First-principles data

BiMg$_{2}$PO$_{6}$ [Cmcm, no. 63] by SOGGA11 -> calculated band gap 4.67 eV
SrCa2Ga2 [I4/mmm] by PET-MAD-S 1.6 (machine-learned potential) -> formation energy from the elements -0.37 eV/atom
Ba2SrCaTi4O12 [I4mm] by PBEsol -> formation energy from the elements -3.25 eV/atom
KB3H8 [P21/m], C substituting for B (4-fold site), 1 in 12 by HSE06 -> average of the 2 shortest interatomic distances from the doping site 1.095 Å, relative variation of the volume per atom 4.943 %